DFT results

Compound & Space group & System & Functional & Ionization energy [eV] \\
\hline
LuTaO4 & Pc & (010) surface, 15.1 Å film & revPBE & 7.05 \\
β-Ge$_3$N$_4$ & P6$_3$/m & (0001) face, 4.6 Å thick film & LDA & 6.35 \\
MoTe$_4$W & C2/m & atomically thin sheet, 1-layer & PBEsol & 4.74 \\
beta-NOTa & - & (001) face, 10.2 Å thick film & AM05 & 6.67 \\